- orthorhombic ordered Cs0.5K0.5NbO3 (Amm2, no. 38): DFT-r2SCAN (remark: doubtful) hole effective mass (harmonic mean over directions) 1.735 m₀
- orthorhombic Hf4C3Se (Cmmm, no. 65): MACE-MPA-0 (machine-learned potential) arithmetic mean of the Voigt and Reuss shear moduli 120.0 GPa, E_VRH 304.5 GPa, Poisson's ratio (Hill) 0.268, longitudinal acoustic velocity (polycrystalline average) 5.595 km/s, vt (polycrystal) 3.149 km/s, elastic Debye temperature θD 430.6 K
- trigonal CoAgCuAl5 (P3m1, no. 156): DFT-PBEsol density of states within about 0.2 eV of the Fermi energy 0.315 states/eV per atom
- monoclinic Ga5Sn2 (C2/m, no. 12): DFT-PBEsol density of states within about 0.2 eV of the Fermi energy 0.388 states/eV per atom
- tetragonal PrCoSi (P4/nmm, no. 129): DFT-PBEsol lattice constant a 3.936 Å, lattice constant c 6.761 Å, D_calc 7.227 g/cm^3, mean nearest-neighbor separation 2.522 Å [expt.: a = 4.035, c = 6.934 Å (PbFCl type)]
- trigonal GeIn4STe6 (P-3m1, no. 164): r2SCAN+rVV10 cell volume per atom 29.5 A^3/atom
- trigonal TaTi7N4 (P3m1, no. 156): DFT-PBEsol ΔEf -1.37 eV per atom
- D022 NbPd3 (I4/mmm), +2.4% biaxial strain in the (001) plane: DFT-r2SCAN calculated electronic band gap 0.00 eV
- rhombohedral MoTi5ZrN7 (R3m, no. 160): SevenNet-l3i5 (machine-learned potential) arithmetic mean of the Voigt and Reuss shear moduli 95.62 GPa, E_VRH 257.7 GPa, stiffness matrix element C11 404.9 GPa, stiffness matrix element C12 198.7 GPa, stiffness matrix element C13 231.0 GPa, stiffness matrix element C33 404.7 GPa
- Sc5IrGa2 (I4/mmm), on the lattice of Ti5IrGa2: optB88-vdW density of states within about 0.2 eV of the Fermi energy 0.988 states/eV per atom
- Na6Fe2O5 (Cm): SOGGA (remark: doubtful: it includes the strain energy of another functional's geometry) ΔEf -1.21 eV per atom
- scheelite strontium tungstate, -2.4% (110) biaxial strain: DFT-PBEsol cell volume per atom 14.0 A^3/atom
- orthorhombic HfO3 (Cmcm, no. 63), -0.5% (010) biaxial strain: r2SCAN+D3(BJ) calculated electronic band gap 3.48 eV
- rhombohedral zinc germanate (R-3, no. 148), under uniaxial strain of -2% in the [0001] direction: DFT-r2SCAN lowest optical phonon frequency at Γ (imaginary shown as negative) 64.91 1/cm
- tetragonal RuRh2Al3 (P4/mmm, no. 123), cell parameters taken from RuRh2Ga3: DFT-r2SCAN density of states within about 0.2 eV of the Fermi energy 0.271 states/eV per atom
- Co5Al7 (Amm2), +4.5% shear strain between [100] and [010]: GAM total magnetic moment per atom 0.32 μB per atom
- tetragonal Sc2Ni9Ga (P4/mmm, no. 123), biaxially strained by +2.4% in the (001) plane, cell otherwise fixed: DFT-HSE06 (remark: doubtful: the cell isn't fully relaxed) calculated electronic band gap 0.00 eV
- monoclinic C10H8N2 (P21/c, no. 14): DFT (LDA) (remark: doubtful) hole effective mass (harmonic mean over directions) 4.602 m₀
- kesterite copper zinc silicon sulfide (I-4, no. 82): DFT-HSE06 me* 0.24 m₀
- cubic Gd3In5O12 (Ia-3d, no. 230): PET-OMat-S (machine-learned potential) longitudinal acoustic velocity (polycrystalline average) 5.150 km/s, vt (polycrystal) 2.655 km/s, elastic Debye temperature θD 363.4 K
- orthorhombic WTi2IrO8 (Cmm2, no. 35), under uniaxial strain of +1.5% in the [001] direction: PET-OMAD-S (machine-learned potential) cell volume per atom 10.7 A^3/atom
- rhombohedral KTlCa2Br6 (R3, no. 146): DFT-r2SCAN ΔEf -2.09 eV per atom
- orthorhombic AgTlMnTe2 (F222, no. 22), pressurized to 2 GPa: DFT-HSE06 distance from tellurium to the furthest atom in its first coordination sphere 2.804 Å, ΔV/V0 -6.259 %
- monoclinic Hf2NbS5Te (Cm, no. 8), under uniaxial strain of -0.5% in the [100] direction: rev-vdW-DF2 density of states within about 0.2 eV of the Fermi energy 0.400 states/eV per atom, strain energy 0.233 meV atom⁻¹, σ (uniaxial, tension positive) -0.606 GPa
- InBi (P4/nmm), +4.5% biaxial strain in the (100) plane, other dimensions held: DFT-PBEsol mean nearest-neighbor separation 3.131 Å, minimum first-shell distance around In 3.131 Å, distance from indium to the furthest atom in its first coordination sphere 4.144 Å
- rhombohedral Co3PtPd (R3m, no. 160), antiferromagnetic order between adjacent (11-20) planes: DFT-r2SCAN cell volume per atom 13.2 A^3/atom
- RbYbS2 (P63/mmc): DFT-PBEsol lattice constant a 3.943 Å, lattice constant c 15.10 Å, D_calc 5.272 g/cm^3, mean nearest-neighbor separation 2.836 Å
- orthorhombic ZrTi2MoZn2 (Cmmm, no. 65), under uniaxial strain of -3% in the [001] direction: DFT-HSE06 density of states within about 0.2 eV of the Fermi energy 0.641 states/eV per atom, strain energy 6.015 meV atom⁻¹, σ (uniaxial, tension positive) -4.079 GPa
- cubic MnCo2Zn (Fm-3m, no. 225): PBEsol+SOC density of states within about 0.2 eV of the Fermi energy 1.190 states/eV per atom, highest spin moment of any atom 2.557 μB, magnitude of the largest atomic orbital magnetic moment 0.021 μB
- monoclinic Mn3Fe2Co2 (Cm, no. 8): PET-OMat-S (machine-learned potential) arithmetic mean of the Voigt and Reuss shear moduli 74.81 GPa, E_VRH 194.6 GPa, Poisson's ratio (Hill) 0.300, longitudinal acoustic velocity (polycrystalline average) 5.613 km/s, vt (polycrystal) 2.999 km/s, elastic Debye temperature θD 445.1 K
- monoclinic TiTa2SnS8 (P2/m, no. 10): rVV10 cell volume per atom 21.3 A^3/atom
- monoclinic PtNb2Te6 (C2/m, no. 12), pressurized to 2 GPa: DFT (LDA) density of states within about 0.2 eV of the Fermi energy 0.263 states/eV per atom